Computed values

According to optB88-vdW//rev-vdW-DF2, the reaction CH3C(CH3)C(CH3)CH3* → CH3C(CH2)C(CH3)CH3* + H* on Ru(0001) (remark: not checked against measurements) has a ΔE of reaction with adsorbates at infinite separation of -0.53 eV.